Computed values

* trigonal Bi2Na2RbCs3 in #156: r2SCAN+rVV10 shifted to the HSE06 gap long-wavelength limit of the optical refractive index n_∞ 2.79, high-frequency dielectric constant 7.81, refractive index at 589 nm 2.98, static electronic birefringence 0.173, Δn at 589 nm 0.530, threshold energy for direct absorption of 1 per micrometer 0.83 eV
* triclinic Na4Ge2Se5 in #2: r2SCAN+rVV10 ΔE(VB1–VB2) 0.00 eV
* hexagonal GaHf6Sb2 in #189: r2SCAN minimum hafnium–gallium bond distance d_min 2.67 Å, minimum hafnium–antimony bond distance d_min 2.90 Å
* trigonal AuCuBa6 in #163: r2SCAN DOS(E_F) (with SOC) 0.74 per eV per atom
* tetragonal Al2TaZr2 in #127: r2SCAN V_zz(Zr) -1.34 ×10²¹ V/m², η_Q(Zr) 0.77, magnitude of the Zr quadrupole coupling constant 5.72 MHz, Zr NQR frequency ν_NQR (highest line) 1.57 MHz, V_zz(Ta) 18.3 ×10²¹ V/m², η_Q(Ta) 0.00
* rhombohedral MoF3 in #167: r2SCAN+U compression modulus 26 GPa
* rhombohedral ZrPm3K3S8 in #166: r2SCAN+rVV10 shifted to the HSE06 gap (remark: 4f levels left out) theoretical absorption onset relative to the band gap 0.39 eV, threshold energy for direct absorption of 10 per micrometer 3.49 eV, absorption coefficient at 589 nm from direct transitions 0.00 per μm, ideal solar cell efficiency for a 0.5 μm thick absorber with direct absorption only 3.6 %
* LaPdBi in F-43m: r2SCAN+rVV10 shifted to the HSE06 gap absorption coefficient at 589 nm from direct transitions 53 per μm, ideal solar cell efficiency for a 0.5 μm thick absorber with direct absorption only 9.4 %
* trigonal ZrPaCrO6 in #163: r2SCAN+U Cr spin moment magnitude (with SOC) 2.55 Bohr magnetons, net spin moment with SOC 3.00 μB per formula unit
* trigonal Al6PtMg2 in #164: r2SCAN theoretical electronic band gap 0.0 eV
* tetragonal VTl4Se4 in #121: r2SCAN+rVV10 volume per atom 34 Å³ per atom
* triclinic Mn6O7F5 in #1: r2SCAN+U E_above_hull 28 meV atom⁻¹, density 4.51 g/cm^3
* orthorhombic Au3Ag2Ba in #63: r2SCAN interband ε_2 at 3 eV 6.7, interband ε_2 at 5 eV 5.0
* orthorhombic SnAgGeS4 in #74: r2SCAN lightness in the CIE L*a*b* color space 59, CIELAB a* 0.00, yellowness (b*) -1, chroma in the CIE L*a*b* colour space 1
* monoclinic Ni5Sr2Ge4 in #12: r2SCAN mean Bader atomic volume of strontium 19.3 Å3, mean Bader atomic volume of nickel 14.1 Å3, mean Bader atomic volume of germanium 21.1 Å3
* Sc4Ir2Cu in R-3m: r2SCAN compression modulus 121 GPa